Simulation summary

Compound; Space group; Functional; Remark; Result; observed
CoNi; Pmma; r2SCAN; -; "maximum local moment m_max 2.04 μB; saturation magnetization 1.45 T; magnitude of the spin polarisation of the Fermi-level density of states 52 %; lowest energy among non-FM spin configurations, referenced to FM 102 meV per magnetic atom"; "Co0.5Ni0.5 (alloy, Fm-3m): saturation moment per atom = 1.14 μB; CoNi (Fm-3m): ordered moment = 1.8 μB (for Co, neutron diffraction)"
ordered W0.5Mo1.5O3; P1; r2SCAN+U; the magnetic order is undecided; "maximum local moment m_max 1.68 μB; saturation magnetization 0.00 T; lowest energy among non-FM spin configurations, referenced to FM -159 meV per magnetic atom"; -